First-principles data

X1-Lu2SiO5, Li substitutional on Si, substitution level 1/4 by PBEsol+U → net spin magnetic moment per cell 3 μB, max. atomic spin moment m_s 0.699 μB
CrRhPt14 (space group P4/mmm), neutral Pt vacancy (site 1 of 5), 32-atom cell by GGA-PBEsol (remark: doubtful) → net spin magnetic moment per cell 2.569 μB
BaPbHf2O6 (space group Pmm2, #25), N substitutional on O (site 4 of 4), x_N = 16.7% by DFT-LDA (remark: doubtful: the moment doesn't fit the electron count, so bands are partly filled on this k-mesh) → net spin magnetic moment per cell 0.665 μB, max. atomic spin moment m_s 0.180 μB
CsVS2O8 (space group P-3, #147), neutral Li interstitial, 36 atoms/cell by r²SCAN → net spin magnetic moment per cell 7 μB, max. atomic spin moment m_s 1.917 μB